crystal & symmetry & case & method & EA − EV of the dopant [eV] & deepest defect level measured from the nearest band edge [eV] \\
\hline
zinc aluminum selenide (ZnAl₂Se₄) & I4̄ & Be(Al) center & r²SCAN+rVV10, against HSE06's band edges & 0.79 & 0.79 \\
delafossite silver aluminate & R3̄m & N(O) center & r²SCAN, against HSE06's band edges & 1.18 & 1.18 \\
Bi₂ScO₄Br & P4/mmm & Pb(Bi) center & r²SCAN, against HSE06's band edges & 0.59 & 0.59 \\